r2SCAN run on YPtSb (F-43m), self-trapped electron (remark: no self-trapped carrier was found) finished: trapping energy E_trap = 0.00 eV